Simulation summary

Cs₂PtS₂ (Immm) / OFR2 (remark: doubtful) / average electron effective mass 1.01 mₑ
Sc₃PdAl₃Si₂ (P6̄2m) / PBEsol / elastic tensor component C33 200.9 GPa / elastic tensor component C44 99.71 GPa / isotropic Poisson ratio (VRH) 0.231 / longitudinal sound velocity vl (polycrystalline) 7.187 km/s / polycrystalline shear wave velocity 4.250 km/s / θD from the mean sound velocity 547.5 K